GaSc5Ge2 (Cmcm, No. 63) by r2SCAN => net magnetic moment 0.00 μB/atom
Sb5Se8 (F-43m, No. 216) by r²SCAN+rVV10 => plasma frequency along a 1.12 eV, plasma frequency along b 1.12 eV, plasma frequency along c 1.12 eV, highest plasma frequency of any direction 1.12 eV
CaNb2O4 (Pbcm) by r²SCAN with independent particles and HSE06's gap, at 589 nm => birefringence at 589 nm, if that lies below the direct gap 1.278, refractive index at 589 nm, if that lies below the direct gap 3.09
Nd3N2S (P-3m1, No. 164) by r²SCAN, from the optical spectrum => plasma energy of the free electrons 3.74 eV
VAlO3 (R3c, No. 161), temperature: 600 by HSE06 (remark: without scattering by spins) => lattice thermal conductivity in its best direction at 600 K by the Boltzmann equation in HSE06 7.55 W/(m K), mean lattice thermal conductivity with one isotope of each element at 600 K by the Boltzmann equation in HSE06 7.50 W/(m K), lattice thermal conductivity along a at 600 K by the Boltzmann equation in HSE06 7.55 W/(m K), lattice thermal conductivity along b at 600 K by the Boltzmann equation in HSE06 7.55 W/(m K), lattice thermal conductivity along c at 600 K by the Boltzmann equation in HSE06 7.40 W/(m K)
CaNi5O10 (C2/m) by r2SCAN => density 4.38 g/cm³, energy above competing phases 19 meV/atom, cohesive energy 4.63 eV/atom
NaGe3P3 (Pmc21, No. 26), temperature: 300, bands: hse06, carriers: holes, doping: 19 by phonons at Γ and the response to a field (r²SCAN+rVV10) => static permittivity, as AMSET was given it 10.9, polar phonon's effective energy 25 meV
CaLuHf2N4 (R-3m) by r2SCAN => net magnetic moment 0.00 μB/atom